{"formula": "amorphous Si2N2O with 1.7 NH2, 3.4 OH and 3.4 NH per nm²", "case": "reaction NH2* + H2S → SH* + NH3 (surface group's replacement), simulation box cross-sectional area: 1.18 nm2", "xc": "r2SCAN+rVV10", "remark": "one patch of a glass that a learned potential made", "Hirshfeld charge of the reacting N atom (at the transition state) [e]": -0.12, "Hirshfeld charge of the reacting S atom (at the transition state) [e]": -0.28, "Hirshfeld charge of the reacting H atom (at the transition state) [e]": 0.12}